Calculated properties

formula, space group, case, theory, remark, result
monoclinic Al7 In1 N8, #8, "W at an interstitial site, atomically ordered alloy", DFT (r2SCAN), this charge state isn't settled, "shortest W–N separation, defect charge +4 1.82 Å; shortest W–N separation, defect charge +3 2.11 Å"
monoclinic Al7 Ga1 N8, #8, "W at the Al position, ordered alloy, Wyckoff position 4b, coordinated by 4 N at an average distance of 1.89 Å", DD-RSH-CAM, -, "shortest W–N separation, defect charge 0 2.00 Å; W displacement from the ideal lattice site, charge state 0 0.20 Å; shortest W–N separation, defect charge -2 2.12 Å; W displacement from the ideal lattice site, charge state -2 0.25 Å"